Calculated properties

1. wurtzite Si0.5Ge0.5 (space group P6_3mc, No. 186): DFT-PBEsol shear modulus (Hill average) 55.95 GPa, Young's modulus (Hill average) 136.7 GPa, energy relative to the P3m1 structure 10.78 meV/atom